{"formula": "PtAl2", "sg": "Fm-3m", "case": "C trapped at a vacancy of Pt", "xc": "RPBE on rescaled r²SCAN geometries", "remark": "not checked against measurements; a lower, broken-up form of the interstitial isn't counted", "log10 of the vacancy concentration per host atom required to trap 50% of the C at 100 °C": -33.7, "log10 of the vacancy concentration per host atom required to trap 50% of the C at 400 °C": -19.1, "log10 of the vacancy concentration per host atom required to trap 50% of the C at 800 °C": -12.4}
{"formula": "RhAl", "sg": "Pm-3m", "case": "C bound to the Al vacancy", "xc": "r2SCAN meta-GGA", "remark": "not checked against measurements", "log10 of the vacancy concentration per host atom required to trap 50% of the C at 100 °C": -8.2, "log10 of the vacancy concentration per host atom required to trap 50% of the C at 400 °C": -4.9, "log10 of the vacancy concentration per host atom required to trap 50% of the C at 800 °C": -3.4}